Simulation summary

Calculations on an YbH2O2Cl(010) slab (space group P21/m, No. 11) (7.0 Å thick layer) with r2SCAN yield a workfunction of 7.11 eV.
Calculations on the V(In)× defect (site 5 of 6) in In6GaNAs6 (space group Cm, No. 8) (42-atom supercell) with HSE12s (remark: doubtful: the moment doesn't fit the electron count, so bands are partly filled on this k-mesh) yield a theoretical energy of the lowest unoccupied state relative to the highest occupied state of 0.000 eV, a total spin moment per cell of 1.5 Bohr magnetons and a max. atomic spin moment ms of 0.131 Bohr magnetons.